Calculated properties

formula, symmetry, system, functional, remark, result
WTi2ZrN2, "Amm2, #38", -, r²SCAN, -, lattice constant a 3.090 Å; lattice constant b 6.960 Å; lattice constant c 7.315 Å; density 8.419 g/cm³; mean distance to the nearest neighbour 2.074 Å; shortest distance between two atoms 2.050 Å
Hg2CdS3, "Imm2, #44", -, r²SCAN+SOC, -, theoretical smallest direct gap 0.296 eV
Bi2PtSe(11-20), "R-3m, #166", t_film = 7.9 Å, HSE, doubtful: it includes the strain energy of another functional's geometry, surface energy 0.5 J/m²
Zn2Ca2Sr, "P4/mbm, #127", -, PET-OMAD-S (machine-learned potential), doubtful: it relaxed to a cell whose proportions differ from the given one's by over 8%, elastic constant C44 16.50 GPa; Poisson's ratio (Hill average) 0.328
RhNb8(110), "I4/mmm, #139", t_film = 6.8 Å, r²SCAN, -, mean distance to the nearest neighbour 2.768 Å; distance between the film's outermost nuclei 4.461 Å; shortest distance between two atoms 2.764 Å
V2Ru3, I4/mmm, -, r²SCAN, -, density of states within about 0.4 eV of the Fermi level 0.797 states/eV per atom
InAlP2, Pmm2, "neutral Cu interstitial, 24-atom cell", GGA-PBEsol, -, largest shift of a host atom 0.099 Å
Ga3Bi, P4mm, "In substituting for Bi, 1 in 8", r²SCAN, -, density of states within about 0.4 eV of the Fermi level 0.393 states/eV per atom